Simulation summary

LiNa2Ni3O6 in P-1 / DFT (PBEsol) / unit-cell parameter a 2.985 Å / lattice parameter b 6.061 Å / unit-cell edge length c 6.613 Å / volumetric mass density 4.819 g/cc / mean nearest-neighbour (NN) spacing 1.967 Å / shortest interatomic distance 1.877 Å
MoS4Ta in P-6m2, Cl dopant on a S site (ClS) (next to 3 Mo), 1-in-16 replacement / DFT-LDA / average DOS within approximately ±0.4 eV of the Fermi level 0.405 states/eV per atom
InGaSb2 in P3m1, (11-20) surface, 4.4 Å film / DFT (PBEsol) / IP 5.09 eV
GeSi5(1 0 0) in I-4m2, H-passivated thin film, t = 7.7 Å / DFT (PBE) / IP 4.62 eV
AgBiCl4, sheet / DFT (PBEsol) (remark: doubtful) / lattice parameter b 7.043 Å
ordered AlP0.5As0.5 in P3m1, Hg dopant on an Al site (HgAl) (next to 3 As and 1 P), 1-in-18 replacement / r2SCAN meta-GGA (remark: doubtful: it includes the strain energy of another functional's geometry) / substitution energy 2.54 eV
gallium(II) selenide in C2/m, atomically thin sheet, 2-layer slab / HSE06@PBE / calculated lowest direct bandgap 2.574 eV; vs expt.: bulk GaSe (phase not stated): smallest direct gap = 2.02 eV (single crystal, 298 K)
CHfNZr in R3m, neutral vacant Zr site (VZr), 28-atom host supercell, chemical potentials taken from the elemental phases / DFT (PBE) (remark: doubtful: it includes the strain energy of another functional's geometry) / formation energy E_f 5.19 eV
ordered Mg0.25Zn0.75O(0 1 0) in Amm2, 7.7 Å slab / DFT-LDA (remark: doubtful: the cell's symmetry or starting geometry may have kept it from a lower structure) / specific surface energy 3.10 J/m^2
ordered In0.5Ga0.5S0.5Se0.5 in Cm / PET-MAD-S 1.6+D3(BJ) (machine-learned potential) / mean atomic volume 25.3 Å^3/atom
hexagonal gallium(III) nitride(10-10), 5.6 Å slab / PBE+D3 (remark: doubtful: it includes the strain energy of another functional's geometry) / specific surface energy 1.79 J/m^2
gallium orthophosphate(1 0 0) in I-4, 9.9 Å slab / DFT (PBE) (remark: doubtful: it includes the strain energy of another functional's geometry) / specific surface energy 0.85 J/m^2
BiCuS2(0 1 0) in Pnma, 7.8 Å slab / DFT (PBEsol) / IP 4.92 eV
Hf3Ge2 in P4/mbm, (100) surface, 10.6 Å film / r2SCAN meta-GGA (remark: doubtful: it includes the strain energy of another functional's geometry) / specific surface energy 2.31 J/m^2
ordered Sc0.75In0.25N in Cmmm, Al dopant on an In site (AlIn), 1-in-4 replacement / DFT-LDA (remark: doubtful: it includes the strain energy of another functional's geometry) / substitution energy -2.75 eV
ordered In0.8Al0.2P0.8As0.2 in Cm, neutral As interstitial (As_i), 30-atom host supercell, chemical potentials taken from the elemental phases / DFT-LDA (remark: doubtful: it includes the strain energy of another functional's geometry) / formation energy E_f 1.97 eV
S4SnV in P2/m / PBE+D3(BJ) (remark: not the ground state) / unit-cell parameter a 5.423 Å / lattice parameter b 3.437 Å / unit-cell edge length c 6.273 Å
cubic gallium(III) arsenide(1 1 0), 6.0 Å slab / HSE06@PBE / calculated lowest direct bandgap 1.540 eV; vs expt.: bulk GaAs (zincblende, F-43m): band gap = 1.4 eV
ruthenium disulphide(0 0 1) in Pnnm, 19.8 Å slab / PBE+rVV10L / IP 4.96 eV
Mn2SeTe in R3m, (11-20) surface, 8.5 Å film / r2SCAN meta-GGA (remark: not the ground state) / electron affinity 4.42 eV
CdIPSr in Pmm2 / HSE06@PBE / calculated widest DOS gap near the Fermi level E_F 1.744 eV / calculated energy separation between the highest filled and lowest empty states 1.744 eV
C5Ta2Zr3 in C2/m, neutral vacant C site (VC) (site 2 of 3), calculated in a cell of 30 atoms / r²SCAN+SOC / average DOS within approximately ±0.4 eV of the Fermi level 0.242 states/eV per atom
C3Hf2Zr in P-3m1, neutral C interstitial (C_i), calculated in a cell of 24 atoms / r²SCAN+SOC / average DOS within approximately ±0.4 eV of the Fermi level 0.150 states/eV per atom
ordered In0.25Ga0.75Se0.5S0.5 in P3m1 / PBE+D3(BJ) / calculated widest DOS gap near the Fermi level E_F 0.976 eV / calculated energy separation between the highest filled and lowest empty states 0.976 eV
WIrO4 in P-421m, Nb substituting for W, 12.5% Nb / DFT (PBEsol) / average DOS within approximately ±0.4 eV of the Fermi level 0.431 states/eV per atom
ordered Hf0.8Zr0.2Se2 in C2/m, atomically thin sheet, 2-layer slab / r2SCAN meta-GGA / IP 5.89 eV
AuCr2GaO4 in C2/m, under -1% of biaxial strain in the (001) plane (on the ordered crystal's own axes) / optB88-vdW (remark: not the ground state) / average DOS within approximately ±0.4 eV of the Fermi level 0.227 states/eV per atom / spin polarization around the Fermi energy 21.54 % / maximum spin magnetic moment on a single atom 2.643 μB
titanium(11-20) in P6/mmm, 9.1 Å slab / r2SCAN meta-GGA (remark: doubtful: it includes the strain energy of another functional's geometry) / specific surface energy 2.26 J/m^2; vs expt.: Ti (phase not stated): mean surface energy = 1.7 J/m² (high temperature, printed temperature unit doubtful)
P2S6Sn in R3, atomically thin sheet, 1L / PBE+D3(BJ) / IP 6.19 eV
Al3GaIn2P6 in Cm / HSE06 hybrid DFT / calculated bandgap energy 2.13 eV
HfSeTe in P3m1, atomically thin sheet, 1L / DFT (PBE) / average DOS within approximately ±0.2 eV of the Fermi level 0.211 states/eV per atom
ordered Sn0.5Ge0.5SSe in C2/m, atomically thin sheet, 2-layer slab / PBEsol+D3(BJ) / electron affinity 5.56 eV